Hg4SSe2Te [I-42m] / SCAN+rVV10 (remark: doubtful: it includes the strain energy of another functional's geometry) / formation energy per atom: -0.2 eV atom⁻¹
CuPt-ordered In₀.₅Ga₀.₅Sb [No. 160] / DFT-LDA / formation energy per atom: -0.1 eV atom⁻¹
TaNb2WSe8 [P-6m2] / mBEEF (remark: doubtful: it includes the strain energy of another functional's geometry) / formation energy per atom: -0.7 eV atom⁻¹
BaZn₂Si [No. 59] / BEEF-vdW / formation energy per atom: -0.2 eV atom⁻¹
Ti4Ru5Al [P4/mmm] / r²SCAN+rVV10 (remark: doubtful: it includes the strain energy of another functional's geometry) / formation energy per atom: -0.9 eV atom⁻¹
TiNiAl4 [F222] / MS1 (remark: doubtful: it includes the strain energy of another functional's geometry) / formation energy per atom: -0.3 eV atom⁻¹
SO₂ [No. 41] / RPA@r²SCAN / formation energy per atom: -1.1 eV atom⁻¹
Cr₃As₂O₈ [No. 2] / GGA-PBEsol (remark: not the ground state) / formation energy per atom: -1.3 eV atom⁻¹
Mg3RuPd2InPb2 [Amm2] / GGA-PBEsol / formation energy per atom: -0.3 eV atom⁻¹
TaS2 [P21/c] / rSCAN (remark: doubtful: it includes the strain energy of another functional's geometry) / formation energy per atom: -1.1 eV atom⁻¹; vs measured: TaS2 (hexagonal): formation enthalpy -354 kJ/mol (298 K)
scheelite LuNbO₄ [No. 88] / BLYP (remark: doubtful: it includes the strain energy of another functional's geometry) / formation energy per atom: -3.3 eV atom⁻¹
ordered Ga₀.₃₇₅Al₀.₆₂₅N [No. 1], P1 ordering, 50% unlike pairs / r²SCAN / formation energy per atom: -1.3 eV atom⁻¹
In₂B₂P₃Sb [No. 160] / DFT-LDA (remark: doubtful: it includes the strain energy of another functional's geometry) / formation energy per atom: 0.1 eV atom⁻¹
Sr2TiIrO6 [C2/m] / BEEF-vdW (remark: doubtful: it includes the strain energy of another functional's geometry) / formation energy per atom: -2.4 eV atom⁻¹
Co₆Ag₂FeNi [No. 38] / GGA-PBEsol / formation energy per atom: 0.2 eV atom⁻¹
BaNaBiS₃ [No. 11] / r²SCAN / formation energy per atom: -1.3 eV atom⁻¹
CoPd₃Au₂Sn₈ [No. 6] / r²SCAN / formation energy per atom: -0.3 eV atom⁻¹
Sc₃Pd₂GaSn₃ [No. 174] / r²SCAN / formation energy per atom: -0.7 eV atom⁻¹
Au2CuIn [P4/mmm] / HSE (remark: doubtful: it includes the strain energy of another functional's geometry) / formation energy per atom: -0.1 eV atom⁻¹
LiAgAlInS₄ [No. 82] / PET-OMat-S (machine-learned potential) / formation energy per atom: -0.9 eV atom⁻¹
KBa₂O₆I [No. 148] / GGA-PBEsol / formation energy per atom: -1.9 eV atom⁻¹
NaMoF₆ [No. 225] / GGA-PBEsol / formation energy per atom: -2.6 eV atom⁻¹
Sn₂TiS₂Se₄ [No. 156] / r²SCAN (remark: doubtful: it includes the strain energy of another functional's geometry) / formation energy per atom: -0.7 eV atom⁻¹
SrMgCdSi2 [P42/mmc] / HSE (remark: doubtful: it includes the strain energy of another functional's geometry) / formation energy per atom: -0.3 eV atom⁻¹